First-principles data

## Mo(110) (clean surface), surface Mo atom (bonded to 10 Mo, and to C of the adsorbate; level with the adsorbate-free surface's top heavy atom) beside intact adsorbed Ru(EtCp)2, areal coverage of 0.89 per square nanometer
r²SCAN+rVV10 results
remark: partly dissociated, with a bond stretched by over 18%
shortest Mo–Mo bond length: 2.64 angstrom
Mo-Mo bond length (max): 3.16 angstrom
substrate–adsorbate bond distance d(Mo–C): 2.38 angstrom